Computed values

Task: estimate the DD-PBE0 on HSE06 geometries result for a Se-vacancy complex in silicon (Si) (charge -1, spin 1/2, about Cs symmetry, nucleus: Se with 3 Si at 2.43 Å, part of the defect, 3.61 Å from the atom with the most spin) (remark: sensitive to the k-mesh; rough, as it's sensitive to the k-mesh; the isotropic part lacks core polarization).
Answer: isotropic part of the ⁷⁷Se hyperfine interaction -16.5 MHz and ⁷⁷Se anisotropic HFCC A_dip (A∥ = A_iso + 2A_dip) -0.77 MHz